* orthorhombic SrLaGaO4 (Cmcm, orthorhombic): HSE06 magnetic moment 0.00 μB per atom
* AgGaO2 (Pna21): perturbation theory (r2SCAN) optical dielectric constant (AMSET input) 4.8
* trigonal CoSb2O6 (P-31m, trigonal): r²SCAN E_form -1.42 eV per atom
* tetragonal Cu3GaTe4(116) slab (I-42m, tetragonal): r2SCAN+rVV10 surface energy per unit area 0.62 J/m2
* trigonal Ca2In2Se5 (P-3m1, trigonal): HSE06 calculated direct band gap 1.02 eV
* CdI2-type SiS2: Meep, on r2SCAN with the gap of HSE06 wire-grid PER at 248 nm 9.6 dB, wire-grid polarizer transmittance at 248 nm 50 %
* cubic Zr3Al3N (Fd-3m, cubic), temperature: 300, mass of: Zr, mass: 178.5: Boltzmann equation in the hybrid HSE06, with Zr's mass set to 178.5 (remark: without scattering by electrons; metallic, and in good metals electrons carry most of the heat; the lattice part leaves out scattering by electrons, so may be too high) b-axis lattice thermal conductivity κ_lat at 300 K with mass substitution on one element (HSE06, phonon BTE) 5.70 W/m-K, lattice thermal conductivity along the c axis at 300 K (BTE, HSE06) with the atomic mass of one element altered 5.70 W/m-K
* monoclinic Ca6Bi3O(11-1) slab (Cc, monoclinic): r2SCAN+rVV10 surface energy per unit area 0.65 J/m2
* L12 MnPt3 (Pm-3m): r²SCAN crystal density 17.80 g/cm^3, energy relative to competing phases -41 meV atom⁻¹, energy of cohesion 5.58 eV per atom, DOS at EF 0.72 per eV per atom
* Hg2TeS (R3m): r2SCAN+rVV10 width of the photon-energy range with indefinite permittivity 0.00 eV, C* value in CIELAB colour space 7, L* 66, CIELAB red–green component -1, colour coordinate b* 6.5, flat-surface absorptance averaged over the solar spectrum 68 %
* Y2Si (Cmcm): r²SCAN calculated E_gap 0.00 eV
* tetragonal PbLa2S4(100) slab (I-42d, tetragonal): r2SCAN+rVV10 (remark: may be polar) surface energy per unit area 0.92 J/m2
* orthorhombic Ca3In4O9 (Cmm2, orthorhombic): HSE06 calculated E_gap 2.60 eV
* cubic Fe2TiSi(110) slab (Fm-3m, cubic), ISPIN = 1: r2SCAN+rVV10 surface energy per unit area 3.35 J/m2
* AgAlGeTe4 (I-4): Boltzmann equation in r2SCAN+rVV10 wave-like tunneling fraction of the lattice thermal conductivity at 300 K from the Boltzmann transport equation with r2SCAN 1.86 %, anisotropy factor κ_lat(max)/κ_lat(min) at T = 300 K from the BTE with the r2SCAN meta-GGA 1.01, 300 K lattice thermal conductivity (LTC) in the lowest-κ direction from r2SCAN Boltzmann transport calculations 2.48 W/m-K, mean relative phonon linewidth at 300 K (BTE, r2SCAN) 1.47 %, average κL at 300 K (BTE, r2SCAN) 2.48 W/m-K
* monoclinic Y3S4 (C2/m, monoclinic): r2SCAN+rVV10, for the best-conducting or the mean polarisation lowest plasmon excitation energy (polarization-averaged or polarized along the best-conducting direction) 1.56 eV